DFT results

Within r2SCAN+rVV10 shifted to the HSE06 gap, CsCaInBr$_6$ [P312] is found to have an ordinary refractive index at 589 nm of 1.77 and a refractive index n$_c$ at 589 nm of 1.76.

Au$_6$In [R$\bar{3}$] was studied in r2SCAN, where its interband imaginary permittivity ε″ at 3 eV equals 7.7 and its interband imaginary permittivity ε″ at 5 eV equals 5.1.

Within r2SCAN, TiV$_2$Mo$_6$ [C2/m] is found to have an unscreened free-carrier plasma energy ħω_p of 5.51 eV, an unscreened plasma energy (minimum over polarisation directions) of 5.13 eV, a lowest volume plasmon energy E$_p$ of 11.02 eV, a negative of the ratio of the real to the imaginary part of the permittivity at 633 nm of 0.07, a fraction of incident sunlight absorbed by an opaque specimen of 33 % and a VLT (10 nm film) of 14 %.

Ba5Yb8Zn4O21 [I4/m] was studied in r2SCAN, where its CBM effective mass equals 34.00 m_e.

Within r2SCAN+U, KScPuCl$_6$ [P$\bar{3}$1c] is found to have a Sc local moment of 0.16 μ_B and a Pu local moment of 5.34 μ_B.

Ba$_8$As$_2$P$_3$ [Cmmm] was studied in r2SCAN+rVV10, where its number of electrons in occupied 3p states per P atom equals 4.9 and its centroid of the occupied P 3p PDOS (E$_F$ = 0) equals -2.02 eV.

Ba$_2$Pd$_6$ZnAs [C2/m] was studied in r2SCAN, where its interband imaginary permittivity ε″ at 3 eV equals 11 and its interband imaginary permittivity ε″ at 5 eV equals 4.7.

Within r2SCAN shifted to the HSE06 gap, BaSiTeO$_6$ [P312] is found to have a photon energy hν at the 1 per micron onset of direct absorption of 5.69 eV, a computed absorption onset relative to the band gap of 0.40 eV, a photon energy hν at the 10 per micron onset of direct absorption of 6.04 eV, a 589 nm absorption coefficient due to k-conserving transitions of 0.00 per μm and a limiting efficiency of a 0.5-micrometre-thick solar cell based on the direct absorption spectrum of 0.0 %.

C$_6$H$_8$CdN$_{10}$O$_2$ [Fdd2] was studied in r2SCAN+rVV10, where its main component V$_{zz}$ of the EFG tensor at Cd equals -9.79 ×10²¹ V/m², its Cd quadrupolar asymmetry parameter η$_Q$ equals 0.76, its main component V$_{zz}$ of the EFG tensor at O equals -14.8 ×10²¹ V/m², its O quadrupolar asymmetry parameter η$_Q$ equals 0.29, its unsigned quadrupole coupling constant (QCC) of O equals 9.16 MHz and its highest O NQR frequency equals 2.70 MHz.

Within r2SCAN+rVV10 shifted to the HSE06 gap, CdF2·H2O [Cmc21] is found to have a photon energy hν at the 1 per micron onset of direct absorption of 5.90 eV, a computed absorption onset relative to the band gap of 0.56 eV, a photon energy hν at the 10 per micron onset of direct absorption of 6.59 eV, a 589 nm absorption coefficient due to k-conserving transitions of 0.00 per μm and a limiting efficiency of a 0.5-micrometre-thick solar cell based on the direct absorption spectrum of 0.0 %.

C22H28MnN6O10S2 [P-1] was studied in r2SCAN+rVV10 shifted to the HSE06 gap, where its computed absorption onset relative to the band gap equals 1.71 eV, its photon energy hν at the 10 per micron onset of direct absorption equals 4.74 eV, its 589 nm absorption coefficient due to k-conserving transitions equals 0.00 per μm and its limiting efficiency of a 0.5-micrometre-thick solar cell based on the direct absorption spectrum equals 0.5 %.

Fr2RbCmCl6 [Fm-3m] was studied in r2SCAN+rVV10 shifted to the HSE06 gap, where its RI (long-wavelength limit) equals 1.64, its high-frequency dielectric constant ε$_∞$ equals 2.70, its index of refraction at 589 nm equals 1.66, its V-number equals 44, its photon energy hν at the 1 per micron onset of direct absorption equals 5.94 eV and its computed absorption onset relative to the band gap equals 0.24 eV.

PbPdO$_2$ (lead palladium oxide) [Imma] was studied in r2SCAN, where its B/G equals 4.44, its speed of sound (longitudinal) equals 3.64 km s⁻¹, its speed of sound (transverse waves) equals 1.52 km s⁻¹, its average speed of sound equals 1.71 km s⁻¹, its T$_D$ equals 206 K and its lower limit of lattice thermal conductivity equals 0.60 W/(m K).

Within r2SCAN+rVV10, Tl2US2Br4 [C2/m] is found to have a hull distance of 129 meV/atom, an E$_{coh}$ per atom of 3.60 eV atom⁻¹, a mass per unit volume of 6.20 g/cm³ and a ΔH$_f$ (incl. SOC) of -1.044 eV atom⁻¹.

Within HSE06, K$_2$Mg(H$_2$P$_2$O$_7$)$_2$·2H$_2$O [P$\bar{1}$] is found to have a computed E$_{gap}$ of 7.37 eV.

Cu6CoSnS8 [F-43m] was studied in r2SCAN, where its Cu local moment equals -0.08 μ_B and its Co local moment equals 2.05 μ_B.